Computed values

equilibrium in water between reactants [Sb(OH)4]⁻ + C2H5NO2 and products [Sb(C2H4NO2)(OH)3]⁻ + H2O, ligand, in any protonation state: glycinate / PBE0-D3(BJ)/SMD//B3LYP-D4 with 12 explicit outer waters (remark: not checked against measurements, and ωB97M-V/SMD's mean absolute error on binding constants is 1.8 log units) / common logarithm of the reaction equilibrium constant at 25 °C 0.9
CF3COOH adsorbed on amorphous Si3N4 with 4.3 NH2 and 4.3 NH per nm², coverage 0.86 per nm², reacted: split into C2O2F3 (on Si) and H (on N), 1 O-H bond opened / HSE06-D3//r²SCAN+rVV10 (remark: not checked against measurements; one small patch, and a learned potential made the glass; the surface is metastable, as it has a lower form; other products may be lower) / energy of reactive adsorption from the gas phase, negative for exothermic adsorption -2.43 eV
gas-phase dissociative ionization e⁻ + TeCl(NEtMe) → TeCl⁺ + NEtMe + 2 e⁻ / B2GP-PLYP-D3(BJ)//ωB97X-D3(BJ) (remark: not checked against measurements) / thermochemical reaction threshold ΔE(0 K) 10.81 eV
initially bare ZrO2(-111) (monoclinic phase), 5.3 O/nm² exchanged, 2 Br in for every O out, A = 1.33 nm² per surface cell / rev-vdW-DF2//r²SCAN+rVV10 (remark: a rebuilt layer, which a real surface needn't reach) / shift of the vacuum level from the unmodified surface, relative to the potential deep in the slab 1.71 eV
vitreous Zr2Al2O7, reaction Zr-O + H2O → Zr-OH + H-O of one molecule with one Zr-O bond, representative scissile bond of 2.06 Å, attacked Zr center 8-fold coordinated by O, departing O 3-fold by Zr, angled 111° and 121° from that bond / r²SCAN on r²SCAN+rVV10 geometries (remark: not checked against measurements; a learned potential made the glass; other bonds change too; the search is unsure in glasses with a metal) / relative energy ΔE of the reactant complex (free gas + empty glass = 0) 0.95 eV
SiH3(NMe2) adsorbed on a free monolayer of MoS2, with one top S in 16 missing, associative (non-dissociative) adsorption at 0.72 nm⁻² / HSE06-D3//r²SCAN+rVV10 (remark: not checked against measurements) / E_ads (negative for stable adsorption) -0.65 eV
gas-phase dissociative ionization e⁻ + GeHMeCl2 → GeHMeCl + Cl⁺ + 2 e⁻ / r²SCAN-D4//ωB97X-D3(BJ) (remark: not checked against measurements) / thermochemical reaction threshold ΔE(0 K) 17.16 eV
amorphous oxide with a metal composition of In:Ga:Zn = 2:3:1, O atom (neighbours Ga at 1.86 Å (which has 4 O), Ga at 2.04 Å (4 O), Zn at 2.13 Å (4 O), In at 2.20 Å (6 O); 2.71 Å from the defect) at an O vacancy holding two H (charge 0; as two H on metals; the missing O was bonded to 1 In and 2 Ga; nearest metals Ga at 1.8 Å, In at 2.1 Å, Ga at 2.5 Å, Zn at 3.3 Å and Ga at 3.4 Å) / HSE06 ΔSCF on r²SCAN geometries (remark: not checked against measurements; a learned potential made the glass) / ΔE_B(O 1s) with respect to the pristine-film O average 0.06 eV
gas-phase reaction YCp3(NH3) → YCp3 + NH3 / ωB97M-V//PBE0-D3(BJ) (remark: not checked against measurements) / reaction enthalpy for bond cleavage at 298 K 77.9 kJ mol⁻¹ / Δ_rG (298 K, 1 bar) 37 kJ mol⁻¹ / Δ_rG (500 K, 1 bar) 10 kJ mol⁻¹ / Δ_rG (700 K, 1 bar) -16 kJ mol⁻¹
one Cu atom on free-standing monolayer 1H-MoTe2 with one Te vacancy in the upper face, where it lands from above, in a periodic sheet of 62 atoms / r²SCAN+rVV10 / highest occupied molecular orbital (HOMO) energy with respect to the vacuum on the atom's side of the sheet -4.75 eV / LUMO energy referenced to vacuum at the atom-bearing face -4.31 eV
amorphous In-Ga-Zn oxide (In:Ga:Zn = 1:1:2), O atom (bonded to 1 In and 3 Zn; 2.19 Å from the defect) at an O vacancy (charge 0; the missing O was bonded to 2 In and 2 Zn; nearest metals Zn at 1.7 Å, In at 2.2 Å, In at 2.6 Å, Zn at 3.0 Å and Ga at 3.1 Å) / r2SCAN (remark: such values missed their lab check; a learned potential made the glass; the sign means little, as η is near 1) / oxygen-17 quadrupolar coupling C_Q -3.04 MHz / electric-field-gradient (EFG) asymmetry η 0.99
a single Rh adatom on Mo(100) / transition-state theory on r²SCAN+rVV10 with PBEsol's prefactor (remark: this method missed its lab check on barriers; the slab's magnetism may be an artefact) / single-path hopping rate in the most favorable direction at 25 °C 0.00056 s⁻¹ / single-path hopping rate in the most favorable direction at 100 °C 0.77 s⁻¹ / single-path hopping rate in the most favorable direction at 250 °C 2900 s⁻¹ / single-path hopping rate in the most favorable direction at 400 °C 280000 s⁻¹
amorphous-phase InGaZnO4, Ga atom (bonded to 5 O; 3.68 Å from the defect) at interstitial H (charge -1; as H on metal; nearest metals In at 1.9 Å, In at 1.9 Å, Ga at 2.8 Å, Ga at 2.8 Å and Zn at 3.2 Å) / LAK on r²SCAN geometries (remark: such values missed their lab check; a learned potential made the glass; usually not the lowest form at this charge; includes a lasting rearrangement of the glass) / nuclear quadrupole coupling constant C_Q of ⁷¹Ga -9.5 MHz
Cl on O's site in amorphous In-Zn oxide (In:Zn = 1:3), mean over sites, Fermi level at the conduction band minimum, against ½Cl2 and ½O2 / DD-PBE0 (remark: a learned potential made the glass; not checked against measurements; the sites that gave a value needn't be typical; some sites trap no further electrons; some of its traps are shallow in r2SCAN, and may ionise in a larger cell) / E_form, charge state -1 3.85 eV
tetragonal (P42/nmc) ZrO2 with Ge on 6.25% of the cation sites, clamped to the polar phase's (001) plane at +2% biaxial strain, in its own lowest orientation, one quasi-random Zr30Ge2O64 cell / r²SCAN+rVV10 (remark: not checked against measurements; the tetragonal cell is distorted, and is tetragonal only on average) / average ion-clamped dielectric constant ε_∞ 4.89
α-cristobalite SiO2(101) with 4.9 Si-CH3 per nm², recoil ejection of H from the surface, outward normal impulse on an outermost hydrogen atom bound to 1 surface carbon atom, 1.63 nm² simulation cell at 0 K / r2SCAN (remark: not checked against measurements) / unrelaxed binding energy of H (cost of removal as a neutral atom, all atoms fixed) 4.83 eV
process InF(OH)2(g) + e⁻ → In(OH)2(g) + F⁺(g) + 2e⁻ / B2GP-PLYP-D3(BJ)//ωB97X-D3(BJ) (remark: not checked against measurements) / thermochemical reaction threshold ΔE(0 K) 21.91 eV
hydrogenated amorphous SiC with 42 atomic percent hydrogen (simulated as Si40C44H60), reaction Si-H + HCl → Si-Cl + H2 of one molecule with one Si-H bond, one bond (1.48 Å) selected as representative, nearest neighbors of the attacked Si: H 1.48 Å, C 1.85 Å, C 1.87 Å, C 1.89 Å, leaving H bonded to 1 Si / r²SCAN+rVV10 (remark: the glass is a bond-switching model) / theoretical Γ-point band gap of the cell before the molecule is introduced 3.16 eV / theoretical Γ–Γ gap of the periodic cell at the reactant-complex geometry 3.14 eV / theoretical zone-center band gap of the transition-state supercell 2.39 eV / theoretical Γ-point electronic gap of the cell in the reaction's final state 3.18 eV
the gas-phase ion-pair formation e⁻ + Si(OH)2(OMe)2 → Si(OH)(OMe)2⁺ + OH⁻ + e⁻ / B2GP-PLYP-D3(BJ)//ωB97X-D3(BJ) (remark: not checked against measurements) / thermochemical reaction threshold ΔE(0 K) 10.28 eV
amorphous oxide with a metal composition of In:Ga:Zn = 2:1:2, In atom (bonded to 4 O; 2.44 Å from the defect) at interstitial H (charge +1; as a hydroxyl; nearest metals Ga at 2.4 Å, In at 2.4 Å, In at 2.7 Å, Zn at 2.8 Å and Zn at 3.0 Å) / HSE06 on r²SCAN geometries (remark: such values missed their lab check, which had only other elements; a learned potential made the glass) / ¹¹⁵In quadrupolar coupling constant C_Q 329 MHz
amorphous oxide with a metal composition of In:Ga:Zn = 1:1:4, 11 O atoms (those within 4 Å of the defect) at an O vacancy holding one H (charge +1; as H on metal; the missing O was bonded to 1 In and 2 Zn; nearest metals Zn at 1.8 Å, In at 2.0 Å, Zn at 3.0 Å, Zn at 3.1 Å and Ga at 3.1 Å) / r2SCAN (remark: not checked against measurements; a learned potential made the glass; without the cell's charged background, about 0.2 eV higher per unit of positive charge) / mean initial-state ΔE_B(O 1s) relative to the same atoms with no defect 0.13 eV
OH-containing amorphous SiO2 (OH/Si molar ratio 1/6, cell composition Si36O75H6), reaction Si-OH + HF → Si-F + H2O of one molecule with one Si-OH bond, at one 1.61 Å bond picked as typical, with the attacked Si bonded to 4 O, and the leaving O to 1 H and 1 Si at an angle of 119° to the bond, with the molecule beside it, before it reacts / r²SCAN+rVV10 (remark: the glass is a bond-switching model) / QTAIM charge of the attacked Si center 3.26 e / atoms-in-molecules (AIM) net charge of the leaving oxygen -1.46 e / Bader charge of the fluorine from the molecule -0.78 e / Bader charge on the transferred H atom 0.75 e
dissociative attachment process e + IrOCl → O⁻ + IrCl in the gas phase / r²SCAN-D4//ωB97X-D3(BJ) (remark: not checked against measurements) / thermochemical reaction threshold ΔE(0 K) 4.05 eV
oxygen interstitial near the heterointerface of an amorphous Al2O3 film on amorphous InGaZn4O7, 2.5 Å into the amorphous InGaZn4O7 from interface 2, bonded to 3 In at charge 0, bonded to 3 In at charge -2, Fermi level at the VBM of amorphous InGaZn4O7, against O2 molecules / HSE06 (remark: one site in one model; not checked against measurements) / E_form(q = -1) 3.09 eV
atomic I adsorbed on Mo/N-terminated β-Mo2N(001) / rev-vdW-DF2 (remark: this method missed its lab check on binding energies) / ΔG of adsorption at 200 °C and a pressure of 10 Pa, harmonic adsorbate model -2.84 eV / ΔG of adsorption at 300 °C and a pressure of 10 Pa, harmonic adsorbate model -2.64 eV / ΔG of adsorption at 400 °C and a pressure of 10 Pa, harmonic adsorbate model -2.43 eV
gaseous BMe2(OCH2CF3), name: dimethyl(2,2,2-trifluoroethoxy)borane / B2GP-PLYP-D3(BJ)//ωB97X-D3(BJ) (remark: not checked against measurements) / vertical ionization potential 10.84 eV / adiabatic IE 9.91 eV
interstitial H in amorphous Ga-Zn-O with an Ga/Zn atomic ratio of 1/2, q = +1, O–H group with O–Ga = 1.85 Å, O–Zn = 2.00, 2.32 Å, H···O = 1.6 Å to the next O / r2SCAN (remark: a learned potential made the glass; this method's wavenumbers just missed their lab check) / harmonic ν(O-H) 2992 1/cm / d(O–H) 1.002 Å / Q_B(H) 0.64 e
BaSn5 (space group P6/mmm, No. 191), r2SCAN-optimized geometry / LAK / mean Fermi velocity v_F 11.6 ×10⁵ m/s
gas-phase ion-pair formation e⁻ + RhCp(CO)2 → RhCp(CO)⁻ + CO⁺ + e⁻ / PBE0-D3(BJ)//ωB97X-D3(BJ) (remark: not checked against measurements) / thermochemical reaction threshold ΔE(0 K) 14.91 eV
hydroxylated monoclinic HfO2(-111), with 2.3 terminal OH and 2.3 bridging OH per nm², C atom (bonded to 3 H and Ga; C-Ga 1.97 Å) of intact adsorbed GaMe3, coverage 0.76 per nm² / HSE06 ΔSCF on r²SCAN+rVV10 geometries (remark: not checked against measurements) / C 1s BE shift relative to C coordinated to 3 H and one Ga in trimethylgallium (TMG) vapor -1.25 eV
AlAs (space group F-43m, No. 216), Se substituting for As at an intrinsic stacking fault (ISF) on (111), q = +1 / r2SCAN (remark: not checked against measurements) / dopant segregation energy at the site closest to the fault plane, taken from the side of the polar fault with the lower dopant energy, negative values meaning segregation is favored 0.023 eV / minimum segregation energy over sites near the planar fault, for the side of the polar fault on which the defect has the lower energy, negative if bound to the fault 0.001 eV
gaseous Mo(NtBu)(OH)2, name: (tert-butylimido)dihydroxomolybdenum / ωB97M-V without VV10//ωB97X-D3(BJ) (remark: a ground state's spin is unsure) / magnitude of the dipole moment 2.22 D